Simulation summary

Ca2Mn2SbAs3 in Pmn21 by r2SCAN+rVV10 => magnetic moment 0.00 μ_B/atom